1. La2YTiO6 (P3m1): PBE ΔEf -3.15 eV/atom
2. monoclinic Y₂Sc₂InN₅ (C2/m): PET-OMAD-S (machine-learned potential) ΔEf -1.52 eV/atom
3. trigonal In₂NSb (P3m1): r2SCAN ΔEf 0.12 eV/atom
4. thortveitite-type scandium pyrosilicate: LDA (remark: doubtful: it includes the strain energy of another functional's geometry) ΔEf -3.55 eV/atom
5. rhombohedral InSbS₃ (R3m): revPBE+D3(BJ) (remark: doubtful: it includes the strain energy of another functional's geometry) ΔEf -0.57 eV/atom
6. Sb3B5N8 (P3m1): LDA (remark: doubtful: it includes the strain energy of another functional's geometry) ΔEf -0.01 eV/atom
7. cubic Sr₂TiSnO₆ (Fm3̄m): PBEsol ΔEf -2.76 eV/atom
8. CaHgPbSe3 (P-6): PBEsol (remark: doubtful: it includes the strain energy of another functional's geometry) ΔEf -0.41 eV/atom
9. trigonal Zr₂SiN₃ (P3̄m1): PBEsol ΔEf -1.22 eV/atom
10. tetragonal LaScGa₂O₆ (P4/mmm): PBE ΔEf -2.32 eV/atom
11. trigonal CdHgZn₂S₄ (P3m1), ordered P3m1 structure with 10% unlike-atom pairs: r2SCAN ΔEf -0.70 eV/atom
12. tetragonal TlGa₂As₃ (I4̄m2): PET-OMat-S (machine-learned potential) ΔEf -0.16 eV/atom